Computed values

## Hf4AuC2S in No. 187, C-site B, 1 in 8
hybrid DFT (HSE06) results
remark: doubtful: it includes the strain energy of another functional's geometry
energy of substitution: 0.72 eV

## Ca4LaY3Te8 in No. 166, Te-site Se (next to 3 Ca, 1 La and 2 Y), 1 in 16
PET-OMat-S (machine-learned potential) results
energy of substitution: -0.66 eV

## AlB2-type YB2 in P6/mmm, Pt substituting for Y, 1 in 18
TM results
remark: doubtful: it includes the strain energy of another functional's geometry
energy of substitution: 1.97 eV

## YSc2In3N6 in No. 47, N-site P (next to 2 In and 4 Sc), 1 in 12
hybrid DFT (HSE06) results
remark: doubtful: it includes the strain energy of another functional's geometry
energy of substitution: 2.18 eV

## CdZn7S5Se3 in No. 156, S-site N (site 2 of 5), 1 in 15
DFT (r2SCAN) results
energy of substitution: 3.81 eV

## Y5P4Sb in R-3m, Si substituting for P (site 1 of 2), 1 in 12
DFT-PBEsol results
energy of substitution: 2.40 eV

## CsZn4P3 in No. 123, Cs-site Sr, 1 in 4
optB88-vdW results
remark: doubtful: it includes the strain energy of another functional's geometry
energy of substitution: 0.00 eV

## Hf4GeSi in P4/mcc, Ti substituting for Hf, 1 in 16
DFT (r2SCAN) results
energy of substitution: 0.29 eV

## AlB2-type magnesium diboride in No. 191, B-site Br, 1 in 48
BEEF-vdW results
remark: doubtful: it includes the strain energy of another functional's geometry
energy of substitution: 3.35 eV

## beta-molybdenum digermanide, Ge-site Mn, 1 in 18
r2SCAN+rVV10 results
energy of substitution: 0.53 eV

## L12 VPd3, Pd-site Be, 1 in 24
hybrid DFT (HSE06) results
remark: doubtful: it includes the strain energy of another functional's geometry
energy of substitution: -2.14 eV

## Rh2InSi in No. 123, In-site Sn, 1 in 8
BEEF-vdW results
remark: doubtful: it includes the strain energy of another functional's geometry
energy of substitution: 0.41 eV

## ordered Ga0.6Al0.4As in No. 119, Ga-site Zn (site 2 of 2), 1 in 9
PET-MAD-S 1.6 (machine-learned potential) results
energy of substitution: 0.57 eV

## IrCoCu2Al6 in P3m1, Pt substituting for Ir, 1 in 4
hybrid DFT (HSE06) results
energy of substitution: -0.32 eV

## niobium(II) oxide (NbO) in No. 221, Nb-site Rh, 1 in 12
PET-OMat-S (machine-learned potential) results
energy of substitution: 2.39 eV

## NiCuIn3 in No. 156, In-site Pb (next to 3 Cu, 6 In and 2 Ni), 1 in 18
r2SCAN+SOC results
remark: doubtful: it includes the strain energy of another functional's geometry
energy of substitution: 0.93 eV

## CuAlTe2 in I-42d, Pb substituting for Al, 1 in 8
PET-OMAD-S (machine-learned potential) results
energy of substitution: 1.21 eV

## AlBNP in Pmc21, Ge substituting for B, 1 in 8
hybrid DFT (HSE06) results
remark: doubtful: it includes the strain energy of another functional's geometry
energy of substitution: 2.48 eV

## TaNbN in No. 164, Nb-site W, 1 in 8
DFT-PBEsol results
energy of substitution: 1.36 eV

## NaIrPb2O6 in No. 146, Pb-site vanadium (site 1 of 2), 1 in 6
hybrid DFT (HSE06) results
remark: doubtful: it includes the strain energy of another functional's geometry
energy of substitution: -5.13 eV

## Rb2K2HgP2 in No. 166, P-site Sb, 1 in 8
DFT (r2SCAN) results
energy of substitution: -0.20 eV

## Ta4Nb5 in No. 164, Ta-site Hf (next to 8 Nb), 1 in 16
DFT-PBEsol results
energy of substitution: 0.30 eV

## Cd3HgZnS5 in No. 1, Cd-site Cu (site 1 of 3), 1 in 9
PET-MAD-S 1.6 (machine-learned potential) results
energy of substitution: 1.41 eV

## Si3C2Ge in P1, Al substituting for Si (site 1 of 6), 1 in 12
PET-OMat-S (machine-learned potential) results
energy of substitution: -0.27 eV